Calculated properties

Ba2Be2UO6 (R-3m) by r2SCAN+U -> formation energy -3.17 eV/atom
SrTbCuTe$_{3}$ (Cmcm) by r2SCAN+rVV10 -> hole mass (along c) 0.44 m_e, hole mass (along a) 0.46 m_e, hole mass (along b) 1.1 m_e